First-principles data

With rev-vdW-DF2, we obtain for the reaction Ru(tmm)(CO)3* → Ru(tmm)(CO)2* + CO* on Ru(0001) precovered with 10.1 O per nm² (1.59 nm² cell, tmm: trimethylenemethane) (remark: this method missed its lab check on clean surfaces' barriers) an intrinsic activation energy of the surface step, from the adsorbed reactant of 0.25 eV and a transition-state energy relative to the gas-phase reactant of -1.20 eV.